Calculated properties

Calculations on an orthorhombic CoTa(1 1 0) slab (space group Cmcm, no. 63) (8.5-Å-thick slab) with r2SCAN yield an E_surf of 2.78 J/m². With HSE06, we obtain for Au4InPbSb2 (space group Fmmm) a D(E) averaged from about 0.4 eV below to about 0.4 eV above EF of 0.375 states/eV per atom. Calculations on HfWTi2O8 (space group Cmmm) with r2SCAN yield a cell length a of 6.615 angstrom, a unit-cell parameter b of 6.697 angstrom, a lattice parameter c of 6.050 angstrom, a theoretical density of 7.261 g/cm³, an average nearest-neighbor distance of 1.974 angstrom and a shortest interatomic distance d_min of 1.959 angstrom. With PBEsol, we obtain for orthorhombic Cr3Pt5 (space group Cmmm, no. 65) (remark: doubtful) a volume of 14.0 Å^3/atom.